At the DFT (r2SCAN) level, Au$_3$FeZr$_2$ in R$\bar{3}$m (remark: doubtful) shows a near-Fermi-level density of states (DOS, window half-width ≈ 0.2 eV) of 0.869 states/eV per atom.
According to WC, Cl$_6$CsPSn$_2$ in P4/mmm has a near-Fermi-level density of states (DOS, window half-width ≈ 0.2 eV) of 1.445 states/eV per atom.
According to DFT (PBE), AgCd$_3$CoPt$_3$ in P4mm (constrained to the CoNi$_3$AgCd$_3$ lattice) has a near-Fermi-level density of states (DOS, window half-width ≈ 0.2 eV) of 0.752 states/eV per atom, a spin polarisation in the vicinity of the Fermi level of -53.04 % and a max. atomic spin moment m$_s$ of 1.481 μ_B.
According to DFT (r2SCAN), ordered Hf$_{0.25}$Ti$_{0.75}$O$_2$ in Immm (ε_[010] = +1.5%, uniaxial) has a directionally averaged hole effective mass (harmonic mean) of 3.076 m_0.
According to DFT (r2SCAN), CdMg$_2$S$_4$Zn in Pm has a formation energy per atom of -1.28 eV atom⁻¹.
According to DFT (PBEsol), Cl$_4$CuNi in Cmmm has a near-Fermi-level density of states (DOS, window half-width ≈ 0.2 eV) of 0.590 states/eV per atom, a spin polarisation in the vicinity of the Fermi level of 66.41 % and a max. atomic spin moment m$_s$ of 1.084 μ_B.
According to DFT (PBEsol), BaCaHf$_2$O$_6$ in I$\bar{4}$2m has a volume of 13.5 Å3/atom.
According to DFT (PBEsol), ordered Hf$_{0.5}$Zr$_{0.5}$O$_2$ in P$\bar{4}$m2 ((001) in-plane biaxial strain of +1.6%, no out-of-plane cell relaxation) has a ⟨d$_{NN}$⟩ of 2.080 Å, a shortest Zr–neighbor distance in the first coordination shell of 2.086 Å and a longest center-to-vertex distance in the Zr coordination polyhedron of 2.086 Å.
At the vdW-DF-C09 level, ordered W$_{0.25}$Mo$_{0.75}$S$_2$ in Imm2 ((010) biaxial strain, ε = -1%) (remark: doubtful) shows a CBM effective mass of 0.54 m_0.
According to DFT (r2SCAN), Mg$_3$O$_7$Zr$_2$ in Cmc2$_1$ has a formation energy per atom of -3.30 eV atom⁻¹.
According to DFT (PBE), ScInSi2O7 in C2 has a lowest zone-center optical phonon frequency (negative if imaginary) of 126.5 1/cm.
At the DFT (PBEsol) level, Ca$_2$InLi in Fm$\bar{3}$m shows a C$_{44}$ of 31.66 GPa, a ν (Hill average) of 0.214, a longitudinal sound speed in the polycrystalline material of 4.400 km/s, a v$_t$ (polycrystal) of 2.654 km/s and an elastic-constant Debye temperature T$_D$ of 288.7 K.
At the DFT (PBE) level, F$_4$FeMg in Cmmm (ε_[001] = -0.75%, uniaxial) shows a net spin moment of 0.67 μB per atom.
At the DFT (PBE) level, ordered In$_{0.25}$Al$_{0.75}$N in Pm ((001) biaxial strain, ε = +4.5%) shows a longest center-to-vertex distance in the Al coordination polyhedron of 2.032 Å and an out-of-plane strain ε$_⊥$ for the (001) orientation of -2.736 %.
At the DFT (r2SCAN) level, CdS$_2$Sn in P4/nmm (external pressure of 2 GPa) shows a near-Fermi-level density of states (DOS, window half-width ≈ 0.2 eV) of 0.118 states/eV per atom.
According to SevenNet-0 (machine-learned potential), ordered InP$_{0.2}$As$_{0.8}$ in I$\bar{4}$ (remark: without LO-TO splitting) has a highest optical phonon frequency at Γ of 282 1/cm.